Calculated properties

PdSeS in Pca21 was studied in vdW-DF3-opt2, where its formation energy per atom equals -0.3 eV/atom.
monoclinic EuAl2H8 in C2/m was studied in r2SCAN, where its formation energy per atom equals -0.2 eV/atom.